Computed values

## C₂Hf₂NZr (space group P2/m, No. 10)
PW91 results
remark: doubtful: it includes the strain energy of another functional's geometry
mixing energy relative to Hf₂ZrN₃ and Hf₂ZrC₃ in the P2/m structure: -56.91 meV atom⁻¹